r2SCAN gives an In atom (bonded to 5 O; 3.00 Å from the defect) at an O vacancy (charge 0; the missing O was bonded to 4 In; nearest metals In at 1.8 Å, In at 2.0 Å, In at 2.6 Å, In at 3.0 Å and In at 3.7 Å) in amorphous In2O3 (remark: such values missed their lab check, which had only other elements; a learned potential made the glass; it may ionize in a larger cell) a ¹¹⁵In quadrupolar coupling constant C_Q of 306 MHz and a quadrupolar asymmetry parameter ηQ of 0.46.
HISS predicts that N on O's site in amorphous InGaZnO4 (at an O site originally bonded to Ga at 1.93 Å, Zn at 1.95 Å, Ga at 1.97 Å, Fermi level at the conduction band minimum, against ½N2 and ½O2) (remark: a learned potential made the glass; not checked against measurements, and a related check on crystals missed; one site in one model; includes a lasting rearrangement of the glass) has an E_form, charge state +1 of 5.85 eV.